## atomic Al adsorbed on Mo(321) precovered with 5.4 Al per nm², 1.11 nm² cell
r2SCAN+rVV10//rev-vdW-DF2 results
remark: the same calculation in rev-vdW-DF2 missed its lab check on clean surfaces
formation energy against Al(s): -0.63 eV
adsorption energy relative to that on the clean surface (positive = destabilized): 0.68 eV